When monoclinic Nb2Te [C2/m] is calculated with r2SCAN meta-GGA, the absorption of a small sphere in water (400 to 700 nm) is 12 μm²/μm³ and the absorption of a small sphere in water (700 to 1350 nm) is 4.7 μm²/μm³.
When tetragonal Ti3Ir2Zn [P4/mmm] is calculated with r2SCAN meta-GGA, the absorption of a small sphere in water (400 to 700 nm) is 13 μm²/μm³ and the absorption of a small sphere in water (700 to 1350 nm) is 5.5 μm²/μm³.
When Mg4RhGe [C2/c] is calculated with r2SCAN meta-GGA, the absorption of a small sphere in water (400 to 700 nm) is 16 μm²/μm³ and the absorption of a small sphere in water (700 to 1350 nm) is 5.0 μm²/μm³.
When tetragonal Pt3Ag2 [I4/mmm] is calculated with r2SCAN meta-GGA, the absorption of a small sphere in water (400 to 700 nm) is 16 μm²/μm³ and the absorption of a small sphere in water (700 to 1350 nm) is 3.3 μm²/μm³.
When monoclinic Ba2Ga4Al [P2_1/m] is calculated with r2SCAN meta-GGA, the absorption of a small sphere in water (400 to 700 nm) is 12 μm²/μm³ and the absorption of a small sphere in water (700 to 1350 nm) is 4.3 μm²/μm³.
We ran r2SCAN meta-GGA on orthorhombic Hf2Rh2Al [Immm] and found that its absorption of a small sphere in water (400 to 700 nm) is 16 μm²/μm³ and its absorption of a small sphere in water (700 to 1350 nm) is 5.7 μm²/μm³.
We ran r2SCAN meta-GGA on YbOs2Al10 [Cmcm] and found that its absorption of a small sphere in water (400 to 700 nm) is 9.0 μm²/μm³ and its absorption of a small sphere in water (700 to 1350 nm) is 4.0 μm²/μm³.
We ran r2SCAN meta-GGA on orthorhombic Ca4Cu3Si [Pmm2] and found that its absorption of a small sphere in water (400 to 700 nm) is 31 μm²/μm³ and its absorption of a small sphere in water (700 to 1350 nm) is 7.9 μm²/μm³.
When orthorhombic LaCuSi [Immm] is calculated with r2SCAN meta-GGA, the absorption of a small sphere in water (400 to 700 nm) is 16 μm²/μm³ and the absorption of a small sphere in water (700 to 1350 nm) is 6.9 μm²/μm³.
We ran r2SCAN meta-GGA on RhRuSe4 [P21/c] and found that its absorption of a small sphere in water (400 to 700 nm) is 7.5 μm²/μm³ and its absorption of a small sphere in water (700 to 1350 nm) is 4.7 μm²/μm³.
When EuPdPt [Imma] is calculated with r2SCAN meta-GGA, the absorption of a small sphere in water (400 to 700 nm) is 17 μm²/μm³ and the absorption of a small sphere in water (700 to 1350 nm) is 4.9 μm²/μm³.
We ran r2SCAN meta-GGA on hexagonal Ti5GeSb3 [P6_3/mcm] and found that its absorption of a small sphere in water (400 to 700 nm) is 15 μm²/μm³ and its absorption of a small sphere in water (700 to 1350 nm) is 5.8 μm²/μm³.